compound  symmetry  system  method  remark  result
SrBiO2Cl  Cmcm  at 600 K  DFT-r2SCAN  -  phonon frequency at which cumulative κ_lat reaches 50% of the total 58 cm^-1; phonon frequency at which cumulative κ_lat reaches 90% of the total 401 cm^-1
Ca1 Mg14 Ni1 O16  Pmmm, No. 47  -  r²SCAN+U  -  specific heat c_v at 298 K 0.863 J/g·K
Be1 Te1  F-43m, No. 216  -  DFT-r2SCAN  -  temperature derivative of the valence band maximum energy at 300 K without thermal expansion 0.14 meV/K; zero-point renormalization of the valence band maximum at fixed lattice parameters 42 meV; valence band edge shift at 300 K (fixed lattice) 69 meV
F4 K2 Pd1  C2/m, No. 12  -  DFT-HSE06  -  ε_∞ 2.18; n 1.48; birefringence Δn 0.095; sub-bandgap reflectance 0.037; clamped-ion polarisability 8.09 Å³ per formula unit
CaNiSi2  Cmcm  -  DFT-r2SCAN  -  r.m.s. amplitude of vibration of calcium parallel to the a axis at 298 K 0.078 Å; b-axis RMS displacement of Ca at 298 K 0.086 Å; Ca c-axis RMS displacement at 298 K 0.079 Å; r.m.s. amplitude of vibration of nickel parallel to the a axis at 298 K 0.080 Å; b-axis RMS displacement of Ni at 298 K 0.080 Å; Ni c-axis RMS displacement at 298 K 0.076 Å
O5 P1 Ta1  Pnma, No. 62  conduction-band electrons  r²SCAN with spin–orbit coupling  -  Seebeck coefficient α for a doping density of 1e+18/cm³ at 600 K -709 μV K⁻¹; Seebeck coefficient α for a doping density of 1e+19/cm³ at 600 K -510 μV K⁻¹; Seebeck coefficient α for a doping density of 1e+20/cm³ at 600 K -313 μV K⁻¹; Seebeck coefficient α for a doping density of 1e+21/cm³ at 600 K -110 μV K⁻¹
Ag1 P1 S4 Zn1  Pna21, No. 33  -  DFT-r2SCAN  signs depend on the cell's orientation  electro-optical coefficient r33 -3.25 pm/V; electro-optical coefficient r51 2.02 pm/V; electro-optical coefficient r23 1.72 pm/V; electro-optical coefficient r13 1.71 pm/V; electro-optical coefficient r42 1.59 pm/V
Ca2MoO5  C2  -  DFT-r2SCAN  -  slope of ω(P) for the highest-energy phonon 0.8 cm-1/GPa; mode gamma of the highest-energy phonon 0.08; lowest mode Grüneisen constant from 50 cm-1 upwards -0.3; K_0 78 GPa